crystal	system	method	remark	⁷⁵As nuclear quadrupole coupling constant [MHz]	EFG asymmetry parameter η	Voronoi atomic spin population ρ [electrons]	integrated s spin density inside the atomic PAW sphere [electrons]	integrated p spin density inside the atomic PAW sphere [electrons]	Nd↑ − Nd↓ in the atom's PAW sphere [electrons]
zinc blende GaAs	defect pair of a Ga-on-As antisite and a Ga-on-As antisite, charge 0, spin 1, about Cs symmetry, nucleus: As with 4 Ga at 2.44 to 2.46 Å, 4.11 Å from the atom with the most spin, mean of 2 alike	HSE06	the ground state is unsure	15.8	0.38	0.040	0.002	0.020	0.001